First-principles data

According to ωB97M-V/C-PCM//B3LYP-D4, H2O2-mediated cleavage of the Zr–N bond in aqueous solution (O–O bond preserved, oxidised zirconium nitride surface modelled as a ZrF3-NHZr(OH)3 cluster) (3 further explicit waters, etchant at 1 mol/L, a path on which the metal first binds the new group) (remark: this method missed its lab check; includes the metal's uptake of water; the metal may hold too few waters; forms with a further bridge, which can be much lower, were left out) has a G(reactant complex) − G(separated reactants) at 25 °C of -183.7 kJ mol⁻¹, a relative Gibbs energy of TS1 (Zr-O formation, 25 °C, separated reactants taken as zero) of -152.7 kJ mol⁻¹, a ΔG for forming the first intermediate, with the bond unbroken and a new non-water ligand on the metal, from the separate reactants at 25 °C of -173.6 kJ mol⁻¹, a Gibbs free energy change at 25 °C from the separated reactants to the second intermediate, with the bond intact and a new non-water ligand on the metal center of -191.2 kJ mol⁻¹, a Gibbs energy of the third transition state relative to the separated reactants (Zr-O forms and Zr-N breaks, 25 °C) of -137.4 kJ/mol and a free energy of the product complex with respect to the isolated reactants at 25 °C of -217.8 kJ mol⁻¹. According to LC-ωPBE-D3(BJ)/SMD//B3LYP-D4, acidic Si-O hydrolysis of Si(OH)3-OSn(OH)3 (Sn silicate cluster) with H3O⁺(aq) (3 further explicit waters, etchant at 1 mol/L, associative path) (remark: this method missed its lab check; includes the metal's uptake of water; the metal may hold too few waters; forms with a further bridge, which can be much lower, were left out) has a G(reactant complex) − G(separated reactants) at 25 °C of -38.2 kJ mol⁻¹, a relative Gibbs energy of TS1 (Si-O formation, 25 °C, separated reactants taken as zero) of 22.2 kJ mol⁻¹, a ΔG of the first intermediate (adduct) vs. separated reactants at 25 °C of 19.4 kJ mol⁻¹, a relative Gibbs energy of TS2 (hydrogen transfer, 25 °C, separated reactants as zero) of 21.3 kJ mol⁻¹, a Gibbs free energy of the second intermediate (adduct) relative to the separated reactants at 25 °C of 7.1 kJ mol⁻¹ and a Gibbs free energy of TS3 (Si-O bond cleavage) relative to the separated reactants at 25 °C of 17.9 kJ mol⁻¹. According to r2SCAN-D4/SMD//B3LYP-D4, aqueous-phase oxidation of the germanium–hydrogen bond of Ge(GeH3)F2-H, a cluster representing germanium, by peroxyacetic acid (3 further explicit waters, etchant at 1 mol/L, one-step oxidation) (remark: this method missed its lab check) has a G(reactant complex) − G(separated reactants) at 25 °C of 22.5 kJ mol⁻¹, a Gibbs energy of the transition state relative to the separated reactants (2 Ge-O bonds form, H-O forms, Ge-H breaks, O-O breaks and 2 H transfers, 25 °C) of 66.1 kJ/mol and a free energy of the product complex with respect to the isolated reactants at 25 °C of -364.9 kJ mol⁻¹. At the ωB97M-V/SMD//B3LYP-D4 level, the aqueous cleavage of the Si-O bond of SiH3-OSiH3 (a cluster model of hydrogen silsesquioxane) by acid hydrolysis with H3O⁺ (3 further explicit waters, etchant at 1 mol/L, associative path) (remark: this method missed its lab check; probably too high, as the hydronium must stay beside the bond) shows a G(reactant complex) − G(separated reactants) at 25 °C of 37.9 kJ mol⁻¹, a ΔG of the first intermediate (adduct) vs. separated reactants at 25 °C of 71.2 kJ mol⁻¹, a relative Gibbs energy of TS2 (hydrogen transfer, 25 °C, separated reactants as zero) of 72.2 kJ mol⁻¹, a Gibbs free energy of the second intermediate (adduct) relative to the separated reactants at 25 °C of 69.2 kJ mol⁻¹, a relative Gibbs energy of TS3 (Si-O scission and H transfer, 25 °C, separated reactants = 0) of 71.7 kJ mol⁻¹ and a free energy of the product complex with respect to the isolated reactants at 25 °C of 51.5 kJ mol⁻¹. According to ωB97M-V/SMD//B3LYP-D4, the aqueous cleavage of the Si-N bond of Si(OH)3-N(CH3)2 (a cluster model of SiCN) by OH⁻ (3 further explicit waters, etchant at 1 mol/L, associative path) (remark: this method missed its lab check) has a G(reactant complex) − G(separated reactants) at 25 °C of -7.4 kJ mol⁻¹, a free energy of TS1 with respect to the isolated reactants at 25 °C (Si–O formation with 2 H transfers) of 40.9 kJ mol⁻¹, a ΔG(INT) vs. separated reactants (adduct, 25 °C) of -20.6 kJ mol⁻¹, a ΔG(isolated reactants → transition state 2) for cleavage of the Si–N bond at 25 °C of -19.0 kJ mol⁻¹ and a free energy of the product complex with respect to the isolated reactants at 25 °C of -58.5 kJ mol⁻¹. According to PBE0-D3(BJ)/SMD//B3LYP-D4, Si-O bond breaking by H2O, with assistance from H2SO4, in the water-solvated Si(OSiH3)2(OH)-OSiH3 cluster model of SiO2 (3 further explicit waters, etchant at 1 mol/L, its parts already together, associative path) (remark: this method missed its lab check) has a G(reactant complex) − G(separated reactants) at 25 °C of 28.5 kJ mol⁻¹, a relative Gibbs energy of TS1 (Si-O formation, 25 °C, separated reactants taken as zero) of 77.6 kJ mol⁻¹, a ΔG of the first intermediate (adduct) vs. separated reactants at 25 °C of 73.2 kJ mol⁻¹, a Gibbs free energy of the second intermediate (adduct) relative to the separated reactants at 25 °C of 68.4 kJ mol⁻¹, a relative Gibbs energy of TS3 (Si-O scission and H transfer, 25 °C, separated reactants = 0) of 73.1 kJ mol⁻¹ and a free energy of the product complex with respect to the isolated reactants at 25 °C of 38.0 kJ mol⁻¹. According to ωB97M-V/SMD//B3LYP-D4, OH⁻-induced splitting of Si(OH)2F-OSi(OH)3 (SiO2 model cluster) at its Si–O bond under aqueous conditions (3 further explicit waters, etchant at 1 mol/L, associative path) (remark: this method missed its lab check) has a G(reactant complex) − G(separated reactants) at 25 °C of -36.3 kJ mol⁻¹, a ΔG‡(TS1) vs. separated reactants (Si–O formation + H transfer, 25 °C) of -6.8 kJ mol⁻¹, a ΔG(INT) vs. separated reactants (adduct, 25 °C) of -40.2 kJ mol⁻¹, a ΔG(isolated reactants → transition state 2) for cleavage of the Si–O bond at 25 °C of 0.9 kJ mol⁻¹ and a free energy of the product complex with respect to the isolated reactants at 25 °C of -20.6 kJ mol⁻¹. At the ωB97M-V/C-PCM//B3LYP-D4 level, H3O⁺-promoted acid hydrolysis of the B–O bond of the B(OH)2–OSi(OH)3 cluster in water (model of borosilicate glass) (1 further explicit water, etchant at 1 mol/L, associative path) (remark: this method missed its lab check; with so few waters the separated reactants lie too high, so the etchant seems too reactive) shows a G(reactant complex) − G(separated reactants) at 25 °C of 22.5 kJ mol⁻¹, a relative Gibbs energy of TS1 (B-O formation, 25 °C, separated reactants taken as zero) of 50.7 kJ mol⁻¹, a ΔG of the first intermediate (adduct) vs. separated reactants at 25 °C of 41.4 kJ mol⁻¹, a Gibbs free energy of the second intermediate (adduct) relative to the separated reactants at 25 °C of 66.3 kJ mol⁻¹, a relative Gibbs energy of TS3 (B-O scission and H transfer, 25 °C, separated reactants = 0) of 69.2 kJ mol⁻¹ and a free energy of the product complex with respect to the isolated reactants at 25 °C of 31.4 kJ mol⁻¹. At the ωB97M-V/SMD//B3LYP-D4 level, the aqueous cleavage of the Si-O bond of Si(OH)-O at a corner of the cage Si4O6, whose other corners bear H (a cluster model of SiO2) by OH⁻ (3 further explicit waters, etchant at 1 mol/L, associative path) (remark: this method missed its lab check) shows a G(reactant complex) − G(separated reactants) at 25 °C of -35.9 kJ mol⁻¹, a free energy of TS1 with respect to the isolated reactants at 25 °C (Si–O formation with 2 H transfers) of 29.0 kJ mol⁻¹, a ΔG(INT) vs. separated reactants (adduct, 25 °C) of -27.3 kJ mol⁻¹, a ΔG(isolated reactants → transition state 2) for cleavage of the Si–O bond at 25 °C of -19.9 kJ mol⁻¹ and a free energy of the product complex with respect to the isolated reactants at 25 °C of -92.5 kJ mol⁻¹. According to ωB97M-V/SMD//B3LYP-D4, the aqueous cleavage of the B-O bond of B(OH)2-OPO(OH)2 (a cluster model of borophosphosilicate glass) by F⁻ (3 further explicit waters, etchant at 1 mol/L, associative path) (remark: this method missed its lab check) has a G(reactant complex) − G(separated reactants) at 25 °C of -26.3 kJ mol⁻¹, a ΔG‡(TS1) vs. separated reactants (B–F formation + H transfer, 25 °C) of 0.6 kJ mol⁻¹, a ΔG(INT) vs. separated reactants (adduct, 25 °C) of -38.6 kJ mol⁻¹, a ΔG(isolated reactants → transition state 2) for cleavage of the B–O bond at 25 °C of -5.8 kJ mol⁻¹ and a free energy of the product complex with respect to the isolated reactants at 25 °C of -38.2 kJ mol⁻¹. At the ωB97M-V/C-PCM//B3LYP-D4 level, the aqueous cleavage of the Si-F bond of Si(OSiH3)3-F (a cluster model of fluorinated SiO2) by water (3 further explicit waters, in pure water, associative path) (remark: this method missed its lab check) shows a G(reactant complex) − G(separated reactants) at 25 °C of 26.6 kJ mol⁻¹, a relative Gibbs energy of TS1 (Si-O formation, 25 °C, separated reactants taken as zero) of 48.1 kJ mol⁻¹, a ΔG of the first intermediate (adduct) vs. separated reactants at 25 °C of 47.8 kJ mol⁻¹, a G(TS2, 3 H transfers) − G(separated reactants) at 25 °C of 69.8 kJ mol⁻¹, a Gibbs free energy of the second intermediate (adduct) relative to the separated reactants at 25 °C of 54.1 kJ mol⁻¹ and an Int3 adduct free energy vs. free reactants (25 °C) of 72.1 kJ mol⁻¹. At the PBE0-D3(BJ)/SMD//B3LYP-D4 level, HF-mediated Ga–N bond scission in the GaN model cluster Ga(OH)2(H2O)-NHGa(OH)2(H2O) in water (3 further explicit waters, etchant at 1 mol/L, a path on which the metal first binds the new group) (remark: this method missed its lab check; includes the metal's uptake of water; the metal may hold too few waters; forms with a further bridge, which can be much lower, were left out) shows a G(reactant complex) − G(separated reactants) at 25 °C of -10.7 kJ mol⁻¹, a ΔG‡(TS1) vs. separated reactants (Ga–F formation + H transfer, 25 °C) of 8.2 kJ mol⁻¹, a Gibbs free energy change from the separated reactants to the bond-intact intermediate bearing a new non-water ligand on the metal center at 25 °C of -23.1 kJ mol⁻¹, a ΔG(isolated reactants → transition state 2) for cleavage of the Ga–N bond at 25 °C of 22.3 kJ mol⁻¹ and a free energy of the product complex with respect to the isolated reactants at 25 °C of -44.6 kJ mol⁻¹. At the ωB97M-V/C-PCM//B3LYP-D4 level, the wet-etch step in which aqueous OH⁻ cleaves SiH3-F at the Si-F bond (3 further explicit waters, etchant at 1 mol/L, associative path) (remark: this method missed its lab check) shows a G(reactant complex) − G(separated reactants) at 25 °C of 34.8 kJ mol⁻¹, a ΔG(INT) vs. separated reactants (adduct, 25 °C) of -30.0 kJ mol⁻¹, a ΔG(isolated reactants → transition state 2) for cleavage of the Si–F bond at 25 °C of -14.6 kJ mol⁻¹ and a free energy of the product complex with respect to the isolated reactants at 25 °C of -33.5 kJ mol⁻¹. According to LC-ωPBE-D3(BJ)/SMD//B3LYP-D4, Ti-O bond breaking by H2O, with assistance from NH3, in the water-solvated Ti(OH)3-OTi(OH)3 cluster model of TiO2 (3 further explicit waters, etchant at 1 mol/L, hydrolysis) (remark: this method missed its lab check; includes the metal's uptake of water; the metal may hold too few waters; forms with a further bridge, which can be much lower, were left out) has a G(reactant complex) − G(separated reactants) at 25 °C of -11.3 kJ mol⁻¹, an activation free energy ΔG‡ for breaking the Ti-O bond at 25 °C (referenced to infinitely separated reactants) of 30.1 kJ mol⁻¹ and a free energy of the product complex with respect to the isolated reactants at 25 °C of 10.4 kJ mol⁻¹. According to LC-ωPBE-D3(BJ)/SMD//B3LYP-D4, the aqueous cleavage of the Ge-O bond of Ge(OH)3-OSiH3 (a cluster model of SiGe's oxide) by acetic acid (3 further explicit waters, etchant at 1 mol/L, associative path) (remark: this method missed its lab check) has a G(reactant complex) − G(separated reactants) at 25 °C of 23.2 kJ mol⁻¹, a ΔG of the first intermediate (adduct) vs. separated reactants at 25 °C of 40.8 kJ mol⁻¹, a relative Gibbs energy of TS2 (hydrogen transfer, 25 °C, separated reactants as zero) of 54.5 kJ mol⁻¹, a Gibbs free energy of the second intermediate (adduct) relative to the separated reactants at 25 °C of 53.6 kJ mol⁻¹, a Gibbs free energy of TS3 (Ge-O bond cleavage) relative to the separated reactants at 25 °C of 55.6 kJ mol⁻¹ and a free energy of the product complex with respect to the isolated reactants at 25 °C of 37.3 kJ mol⁻¹. At the ωB97M-V/SMD//B3LYP-D4 level, the aqueous cleavage of the Si-Si bond of Si(OH)3-SiH2OH (a cluster model of silicon) by HF2⁻ (3 further explicit waters, etchant at 1 mol/L, associative path) (remark: this method missed its lab check) shows a G(reactant complex) − G(separated reactants) at 25 °C of 2.5 kJ mol⁻¹, a ΔG‡(TS1) vs. separated reactants (Si–F formation + H transfer, 25 °C) of 33.8 kJ mol⁻¹, a ΔG of the first intermediate (adduct) vs. separated reactants at 25 °C of 27.6 kJ mol⁻¹, a free energy of the second transition state (Si–Si bond breaking) with respect to the isolated reactants at 25 °C of 60.9 kJ mol⁻¹, a G_rel of intermediate 2 after bond scission and attachment of a new group to the center (25 °C, reference: separated reactants) of 31.7 kJ mol⁻¹ and a ΔG‡ of TS3 (step with 2 H transfers) with respect to the separated reactants at 25 °C of 40.5 kJ mol⁻¹. According to LC-ωPBE-D3(BJ)/SMD//B3LYP-D4, the reaction of the Cl⁻ anion with Hf(OH)3–OHf(OH)3 (model compound for HfO2) that cleaves the Hf–O linkage in water (3 further explicit waters, etchant at 1 mol/L, a path on which the metal first binds the new group) (remark: this method missed its lab check; includes the metal's uptake of water; the metal may hold too few waters; forms with a further bridge, which can be much lower, were left out) has a G(reactant complex) − G(separated reactants) at 25 °C of -81.6 kJ mol⁻¹, a relative Gibbs energy of TS1 (Hf-Cl formation, 25 °C, separated reactants taken as zero) of -56.4 kJ mol⁻¹, a Gibbs free energy change from the separated reactants to the bond-intact intermediate bearing a new non-water ligand on the metal center at 25 °C of -104.4 kJ mol⁻¹, a ΔG(isolated reactants → transition state 2) for cleavage of the Hf–O bond at 25 °C of -39.6 kJ mol⁻¹ and a free energy of the product complex with respect to the isolated reactants at 25 °C of -49.5 kJ mol⁻¹. According to LC-ωPBE-D3(BJ)/SMD//B3LYP-D4, the aqueous cleavage of the Si-O bond of Si(OH)2-O in the ring Si(OH)2O(Si(OH)2O) (a cluster model of strained SiO2) by water (helped by H3PO4) (3 further explicit waters, etchant at 1 mol/L, associative path) (remark: this method missed its lab check) has a G(reactant complex) − G(separated reactants) at 25 °C of 22.4 kJ mol⁻¹, a relative Gibbs energy of TS1 (Si-O formation, 25 °C, separated reactants taken as zero) of 31.3 kJ mol⁻¹, a ΔG of the first intermediate (adduct) vs. separated reactants at 25 °C of 8.1 kJ mol⁻¹, a Gibbs free energy of the second intermediate (adduct) relative to the separated reactants at 25 °C of 19.4 kJ mol⁻¹ and a free energy of the product complex with respect to the isolated reactants at 25 °C of -69.6 kJ mol⁻¹. According to LC-ωPBE-D3(BJ)/SMD//B3LYP-D4, Si-Si bond hydrolysis (Si cluster model: SiH(SiH3)2-SiH3, assisting ion: F⁻, solvent: water) (3 further explicit waters, etchant at 1 mol/L, associative path) (remark: this method missed its lab check) has a G(reactant complex) − G(separated reactants) at 25 °C of 30.1 kJ mol⁻¹, a free energy of TS1 with respect to the isolated reactants at 25 °C (Si–O formation with 2 H transfers) of 115.2 kJ mol⁻¹, a ΔG of the first intermediate (adduct) vs. separated reactants at 25 °C of 107.7 kJ mol⁻¹, a free energy of the second transition state (Si–Si bond breaking) with respect to the isolated reactants at 25 °C of 139.2 kJ mol⁻¹, a G_rel of intermediate 2 after bond scission and attachment of a new group to the center (25 °C, reference: separated reactants) of 127.1 kJ mol⁻¹ and a ΔG‡ of TS3 (step with 3 H transfers) with respect to the separated reactants at 25 °C of 124.7 kJ mol⁻¹. At the ωB97M-V/SMD//B3LYP-D4 level, Si-Si bond cleavage in SiH2(OH)-Si(OH)3 (a cluster model of silicon) by HF in aqueous solution (3 further explicit waters, etchant at 1 mol/L, associative path) (remark: this method missed its lab check) shows a G(reactant complex) − G(separated reactants) at 25 °C of 14.5 kJ mol⁻¹, a free energy of TS1 with respect to the isolated reactants at 25 °C (Si–F formation with 2 H transfers) of 78.2 kJ mol⁻¹, a ΔG of the first intermediate (adduct) vs. separated reactants at 25 °C of 48.5 kJ mol⁻¹, a free energy of the second transition state (Si–Si bond breaking) with respect to the isolated reactants at 25 °C of 82.5 kJ mol⁻¹, a G_rel of intermediate 2 after bond scission and attachment of a new group to the center (25 °C, reference: separated reactants) of 69.3 kJ mol⁻¹ and a free energy of the product complex with respect to the isolated reactants at 25 °C of -122.2 kJ mol⁻¹. At the ωB97M-V/C-PCM//B3LYP-D4 level, the aqueous cleavage of the Si-N bond of Si(NHSiH3)2F-NHSiH3 (a cluster model of silicon nitride) by HF with H3O⁺ (3 further explicit waters, etchant at 1 mol/L, its parts already together, associative path) (remark: this method missed its lab check) shows a G(reactant complex) − G(separated reactants) at 25 °C of 17.8 kJ mol⁻¹, a relative Gibbs energy of TS1 (Si-F formation, 25 °C, separated reactants taken as zero) of 28.7 kJ mol⁻¹, a ΔG of the first intermediate (adduct) vs. separated reactants at 25 °C of -5.0 kJ mol⁻¹, a Gibbs free energy of the second intermediate (adduct) relative to the separated reactants at 25 °C of -9.5 kJ mol⁻¹, a relative Gibbs energy of TS2 (hydrogen transfer, 25 °C, separated reactants as zero) of -10.7 kJ mol⁻¹ and an Int3 adduct free energy vs. free reactants (25 °C) of -29.5 kJ mol⁻¹. According to r2SCAN-D4/SMD//B3LYP-D4, the aqueous oxidation of the Si-H bond of Si(OSiH3)(SiH3)2-H (a cluster model of silicon's native oxide) by H2O2 (3 further explicit waters, etchant at 1 mol/L, multistep oxidation) (remark: this method missed its lab check) has a G(reactant complex) − G(separated reactants) at 25 °C of 29.8 kJ mol⁻¹, a ΔG(INT) vs. separated reactants (adduct, 25 °C) of 64.9 kJ mol⁻¹, a ΔG(25 °C) for separated reactants → TS2 (Si–H and O–O cleavage with H–O formation and H transfer) of 75.2 kJ mol⁻¹ and a free energy of the product complex with respect to the isolated reactants at 25 °C of -417.8 kJ mol⁻¹. According to ωB97M-V/C-PCM//B3LYP-D4, P-O acid hydrolysis of PH(O)(OCH2CH3)-OCH2CH3 by H3O⁺(aq) (3 further explicit waters, etchant at 1 mol/L, associative path) (remark: this method missed its lab check; probably too high, as the hydronium must stay beside the bond) has a G(reactant complex) − G(separated reactants) at 25 °C of 24.0 kJ mol⁻¹, a relative Gibbs energy of TS1 (P-O formation, 25 °C, separated reactants taken as zero) of 116.1 kJ mol⁻¹, a ΔG of the first intermediate (adduct) vs. separated reactants at 25 °C of 99.3 kJ mol⁻¹, a relative Gibbs energy of TS2 (hydrogen transfer, 25 °C, separated reactants as zero) of 102.8 kJ mol⁻¹ and a Gibbs free energy of the second intermediate (adduct) relative to the separated reactants at 25 °C of 110.9 kJ mol⁻¹. According to LC-ωPBE-D3(BJ)/SMD//B3LYP-D4, the SiH2(OH)-SiH2F + CH3CO3H reaction (aqueous Si-Si oxidation, cluster model of Si) (3 further explicit waters, etchant at 1 mol/L, multistep oxidation) (remark: this method missed its lab check) has a G(reactant complex) − G(separated reactants) at 25 °C of 12.9 kJ mol⁻¹, a Gibbs energy of the uncleaved intermediate referenced to infinitely separated reactants at 25 °C of 32.6 kJ mol⁻¹, a free energy of the second transition state (formation of the Si-O bond with cleavage of the Si-Si and O-O bonds) with respect to the isolated reactants at 25 °C of 81.4 kJ mol⁻¹ and a free energy of the product complex with respect to the isolated reactants at 25 °C of -548.7 kJ mol⁻¹.